Calculated properties

Calculations on RaPtP (P21/c) with DFT (r2SCAN) yield a formation energy of -1.14 eV per atom.
With DFT (r2SCAN), we obtain for ZrGeSb (P4/nmm) a density of 7.46 g/cm³, a cohesive energy of 4.69 eV/atom and a states at Fermi level of 0.32 per eV per atom.
With r2SCAN+rVV10, we obtain for ZrPtSn (F-43m) a volume of 21.4 Å³ per atom.
With our DFT code (LDA), we obtain for ⅔ As + ⅓ H on Si(111) at +1.4% strain a grafting energy of -0.210 eV per site, an ionisation potential of 5.10 eV and an electron affinity of 4.72 eV.
Calculations on threefold-coordinated oxygen vacancy in polar HfO2 at Δμ(O) = −2.1 eV with our DFT code (r2SCAN, Freysoldt) yield a depth of the first electron of 2.23 eV, a relaxation energy of the first electron of 1.04 eV, an optical depth of the first electron of 3.27 eV and a binding energy of 0.000 eV.
Calculations on Ni2AsTe2 (P63mc) with DFT (r2SCAN) yield a density of 7.29 g/cm³, an energy above competing phases of 44 meV/atom, a cohesive energy of 3.54 eV/atom and a states at Fermi level of 0.58 per eV per atom.
Calculations on BaSbO2Cl (Cmcm) with r2SCAN+rVV10 yield a computed band gap of 3.34 eV.
With a learned potential, on slabs that it relaxed and DFT didn't, we obtain for NaLa (P-3m1) (face: (0 0 1)) a mean surface energy of the equilibrium shape, from slabs that a learned potential relaxed and DFT didn't of 0.39 J/m², a share of the equilibrium shape on its main form of face, from slabs that a learned potential relaxed and DFT didn't of 54 %, a flatness of the equilibrium shape, from slabs that a learned potential relaxed and DFT didn't of 2.57, an elongation of the equilibrium shape, from slabs that a learned potential relaxed and DFT didn't of 1, a sphericity of the equilibrium shape, from slabs that a learned potential relaxed and DFT didn't of 0.80 and a share of the equilibrium shape on {001}, from slabs that a learned potential relaxed and DFT didn't of 54 %.
With hybrid DFT (HSE06), we obtain for Na2SnP2 (Pnma) a computed band gap of 0.95 eV.
With PBEsol with the dimer method, we obtain for ballistically displaced Tl in AlAs subjected to −2% strain a barrier against return of 0.116 eV.
With VASP (PBE, rigid bands), we obtain for the H–Ge4–H slab (ε = +0.5%, n_e = 4×10¹² cm⁻²) a Stark shift of the gap of -42 meV and a gate voltage of 1.10 V.
Calculations on an interstitial H atom (H_i) in SrZn2As2 (P-3m1) with r2SCAN, against HSE06's band edges yield a defect's donor level, below the conduction-band bottom of 0.73 eV, an interstitial hydrogen's acceptor level above the valence-band top of 0.41 eV and a defect's deepest level, from the nearer band edge of 0.41 eV.
With r2SCAN+rVV10, we obtain for K2ZnF4 (I4/mmm) a magnetic moment of 0.00 μB per atom.
With GW (G0W0 from r2SCAN), we obtain for SrMg2N2 (P-3m1) (start: r²SCAN) a computed band gap of 3.35 eV.
Calculations on a (3 1 1)-oriented surface of rock-salt AgO with DFT (r2SCAN) (remark: perhaps lowered by a distortion) yield a surface energy of 0.43 J/m².
With r2SCAN+rVV10, we obtain for a (0 0 1)-oriented surface of RhTaF8 (P-1) a surface energy of 0.11 J/m².